When CuAsO<sub>4</sub> (C2/c, no. 15) is calculated with DFT (r2SCAN), the high-frequency dielectric constant ε<sub>∞</sub> (r2SCAN) is 5.02. When Mg<sub>2</sub>B<sub>2</sub>O<sub>5</sub> (P-1, no. 2) is calculated with DFT (r2SCAN), the high-frequency dielectric constant ε<sub>∞</sub> (r2SCAN) is 2.69. Experimentally, KCl (rock-salt, Fm-3m) has an electronic permittivity of 2.13 (square of optical refractive index). We ran DFT (r2SCAN) on B2 KCl (Pm-3m, no. 221) and found that its high-frequency dielectric constant ε<sub>∞</sub> (r2SCAN) is 2.53. We ran DFT (r2SCAN) on WUO<sub>6</sub> (R-3, no. 148) and found that its high-frequency dielectric constant ε<sub>∞</sub> (r2SCAN) is 6.63. We ran DFT (r2SCAN) on SnKBr<sub>3</sub> (R-3, no. 148) and found that its high-frequency dielectric constant ε<sub>∞</sub> (r2SCAN) is 3.30. We ran DFT (r2SCAN) on β-VO<sub>5</sub>P and found that its high-frequency dielectric constant ε<sub>∞</sub> (r2SCAN) is 4.12. When LiSi<sub>5</sub>BO<sub>12</sub> (C222<sub>1</sub>, no. 20) is calculated with DFT (r2SCAN), the high-frequency dielectric constant ε<sub>∞</sub> (r2SCAN) is 1.80. When HgBF<sub>5</sub> (C2/c, no. 15) is calculated with DFT (r2SCAN), the high-frequency dielectric constant ε<sub>∞</sub> (r2SCAN) is 2.17.